First-principles data

We ran PBEsol on CrP2 (P63/mmc) and found that its bulk modulus is 152 GPa.